First-principles data

Within HSE06 (partly with r2SCAN force constants) + T-matrix and Boltzmann transport, a Rh dopant on a Si site in 4H-silicon carbide (polytype 4H, site Si_h, q = +1, N_def = 1E20 cm^-3, carrier scattering excluded, direction-averaged) (remark: the same calculation in r2SCAN missed its lab check on dopants that give free carriers; the defect's scattering is probably a little low; from a small supercell, whose images affect the defect strongly) is found to have a lattice thermal conductivity at 300 K (free paths limited by boundaries to 20 nm) of 26.1 W/(m K), a lattice thermal conductivity at 300 K (free paths limited by boundaries to 100 nm) of 56.0 W/(m K) and a lattice thermal conductivity at 300 K (free paths limited by boundaries to 1000 nm) of 92.6 W/(m K).